Simulation summary

crystal	space group	case	method	remark	result
ordered YAl0.5In0.5I4	P-1	-	optB86b-vdW	doubtful: it includes the strain energy of another functional's geometry	formation energy per atom -1.35 eV atom⁻¹
MgCs2H4	I4/mmm	(100) in-plane biaxial strain of +1.2%	HSE06	-	calculated Eg^dir 4.206 eV
V2CAs2	C2/m	-	N12-SX	-	calculated bandgap energy 0.00 eV
ZnRh2Nb	I4/mmm	-	M11-L	-	electronic density of states near the Fermi level (within about 0.2 eV) 0.357 states/eV per atom; average vF 5.932 10⁵ m/s
ScK2CsP2O8	P-3m1	uniaxially strained by +2.4% along [11-20]	vdW-DF2	-	ΔE vs. the undeformed cell 3.259 meV per atom; longitudinal stress in uniaxial tension (+) or compression (−) 2.902 GPa
KHI2	I4/mcm	-	r2SCAN	-	volume per atom 35.0 Å^3/atom
CuScHf	I4mm	cell parameters taken from HfTiCu	AM05+SOC	-	electronic density of states near the Fermi level (within about 0.2 eV) 1.247 states/eV per atom; average vF 2.252 10⁵ m/s
Ru2LuB2	I4/mmm	-	OFR2	-	formation energy per atom -0.48 eV atom⁻¹